Simulation summary

CoFePdNi in P2/m; PBEsol; bulk modulus 213 GPa
Sr$_{3}$B$_{2}$O$_{6}$ in R$\bar{3}$c; r2SCAN; bulk modulus 83 GPa
Sr2CuO2I in R-3m; PBEsol; bulk modulus 50 GPa
CsLiTlBi in R3m; MACE-MPA-0 (machine-learned potential); bulk modulus 15 GPa